Calculated properties

RPBE + a Boltzmann size-effect model gives Heusler Rh2CuSn (Fm-3m) (averaged over orientations, single crystal with fully diffuse surfaces) (remark: not checked against measurements; its bulk resistivity comes from a calculation that missed its lab check) a square-wire resistivity at 295 K (5 nm wide) of 33.7 μΩ cm, a square-wire resistivity at 295 K (10 nm wide) of 19.9 μΩ cm, a square-wire resistivity at 295 K (20 nm wide) of 12.8 μΩ cm and a square-wire resistivity at 295 K (50 nm wide) of 8.29 μΩ cm. r2SCAN + a Boltzmann size-effect model predicts that Al4Ca (I4/mmm, no. 139) ((110)-oriented single crystal, current direction [1-10], completely diffuse boundary scattering at the surfaces) (remark: not checked against measurements; its bulk resistivity comes from a calculation that missed its lab check) has a square-wire resistivity at 295 K (5 nm wide) of 45.3 μΩ cm, a square-wire resistivity at 295 K (10 nm wide) of 31.3 μΩ cm and a square-wire resistivity at 295 K (20 nm wide) of 24.3 μΩ cm. RPBE + a Boltzmann size-effect model gives beta-WB (Cmcm, no. 63) (monocrystalline, zero surface specularity, mean over crystallographic orientations) (remark: not checked against measurements; its bulk resistivity comes from a calculation that missed its lab check) a square-wire resistivity at 295 K (5 nm wide) of 30.0 μΩ cm, a square-wire resistivity at 295 K (10 nm wide) of 22.3 μΩ cm, a square-wire resistivity at 295 K (20 nm wide) of 18.5 μΩ cm and a square-wire resistivity at 295 K (50 nm wide) of 16.4 μΩ cm. r2SCAN + a Boltzmann size-effect model predicts that Nb2B3 (Cmcm) ((111) top surface, current along [10-1], single crystal with fully diffuse surfaces) (remark: not checked against measurements; its bulk resistivity comes from a calculation that missed its lab check) has a square-wire resistivity at 295 K (5 nm wide) of 24.9 μΩ cm, a square-wire resistivity at 295 K (10 nm wide) of 17.6 μΩ cm and a square-wire resistivity at 295 K (20 nm wide) of 13.9 μΩ cm. r2SCAN + spin-orbit coupling + a Boltzmann size-effect model predicts that IrO2 (P42/mnm) (averaged over orientations, single crystal with fully diffuse surfaces) (remark: not checked against measurements; its bulk resistivity comes from a calculation that missed its lab check) has a square-wire resistivity at 295 K (5 nm wide) of 43.1 μΩ cm, a square-wire resistivity at 295 K (10 nm wide) of 28.3 μΩ cm, a square-wire resistivity at 295 K (20 nm wide) of 20.7 μΩ cm and a square-wire resistivity at 295 K (50 nm wide) of 16.3 μΩ cm. r2SCAN + a Boltzmann size-effect model gives NbPd2 (Immm, no. 71) ((011)-oriented single crystal, current direction [100], completely diffuse boundary scattering at the surfaces) (remark: not checked against measurements; its bulk resistivity comes from a calculation that missed its lab check) a square-wire resistivity at 295 K (5 nm wide) of 18.7 μΩ cm, a square-wire resistivity at 295 K (10 nm wide) of 14.1 μΩ cm and a square-wire resistivity at 295 K (20 nm wide) of 11.8 μΩ cm. PBEsol + a Boltzmann size-effect model predicts that V3B2 (P4/mbm, no. 127) (monocrystalline, zero surface specularity, mean over crystallographic orientations) (remark: not checked against measurements; its bulk resistivity comes from a calculation that missed its lab check) has a square-wire resistivity at 295 K (5 nm wide) of 37.3 μΩ cm, a square-wire resistivity at 295 K (10 nm wide) of 23.3 μΩ cm, a square-wire resistivity at 295 K (20 nm wide) of 16.2 μΩ cm and a square-wire resistivity at 295 K (50 nm wide) of 12.0 μΩ cm. PBEsol + a Boltzmann size-effect model gives Li2PdAl (F-43m, no. 216) (monocrystalline, zero surface specularity, mean over crystallographic orientations) (remark: not checked against measurements; its bulk resistivity comes from a calculation that missed its lab check) a square-wire resistivity at 295 K (5 nm wide) of 22.9 μΩ cm, a square-wire resistivity at 295 K (10 nm wide) of 15.0 μΩ cm, a square-wire resistivity at 295 K (20 nm wide) of 11.0 μΩ cm and a square-wire resistivity at 295 K (50 nm wide) of 8.60 μΩ cm. r2SCAN + a Boltzmann size-effect model predicts that niccolite (NiAs) ((11-20)-oriented single crystal, current direction [0001], completely diffuse boundary scattering at the surfaces) (remark: not checked against measurements; its bulk resistivity comes from a calculation that missed its lab check; the lattice has imaginary phonons at 295 K in one or more functionals) has a square-wire resistivity at 295 K (5 nm wide) of 31.5 μΩ cm, a square-wire resistivity at 295 K (10 nm wide) of 22.6 μΩ cm and a square-wire resistivity at 295 K (20 nm wide) of 18.0 μΩ cm. r2SCAN + a Boltzmann size-effect model predicts that Ti5Si3 (P63/mcm, no. 193) ((0001)-oriented single crystal, current direction [11-20], completely diffuse boundary scattering at the surfaces) (remark: not checked against measurements; its bulk resistivity comes from a calculation that missed its lab check) has a square-wire resistivity at 295 K (5 nm wide) of 111 μΩ cm, a square-wire resistivity at 295 K (10 nm wide) of 84.9 μΩ cm and a square-wire resistivity at 295 K (20 nm wide) of 72.2 μΩ cm. r2SCAN + a Boltzmann size-effect model gives D023 Al3Zr (I4/mmm) ((111) top surface, current along [1-10], single crystal with fully diffuse surfaces, D023 structure) (remark: not checked against measurements; its bulk resistivity comes from a calculation that missed its lab check) a square-wire resistivity at 295 K (5 nm wide) of 28.9 μΩ cm, a square-wire resistivity at 295 K (10 nm wide) of 19.9 μΩ cm and a square-wire resistivity at 295 K (20 nm wide) of 14.5 μΩ cm. r2SCAN + a Boltzmann size-effect model predicts that Ti2AlC MAX phase (P63/mmc) ((11-20) top surface, current in that plane and perpendicular to [1-100], single crystal with fully diffuse surfaces) (remark: not checked against measurements; its bulk resistivity comes from a calculation that missed its lab check) has a square-wire resistivity at 295 K (5 nm wide) of 84.0 μΩ cm, a square-wire resistivity at 295 K (10 nm wide) of 61.7 μΩ cm and a square-wire resistivity at 295 K (20 nm wide) of 48.1 μΩ cm.